Computed values

Calculations on CdHgZn$_{2}$S$_{4}$ [P3m1, trigonal] (+2% biaxial strain in the (10-10) plane) with SevenNet-l3i5+D3(BJ) (machine-learned potential) (remark: without LO-TO splitting) yield a maximum zone-center phonon frequency (no LO-TO splitting) of 317 cm-1.

Calculations on ordered Sn$_{0.2}$Ge$_{0.8}$Te [Cm, monoclinic] with GLLB-SC (remark: doubtful) yield a conduction-band effective mass of 0.23 m0.

With PBEsol, we obtain for GaB$_{12}$C$_{2}$ [R-3m, rhombohedral] a mass density of 3.174 g/cm^3, an avg. NN distance r$_{NN}$ of 1.686 Å, a unit-cell parameter a of 5.629 Å and a length of lattice vector c of 12.78 Å.

With PBE, we obtain for Nb$_{2}$CAs MAX phase a N(E) within ~0.2 eV of E$_{F}$ of 0.350 states/eV per atom.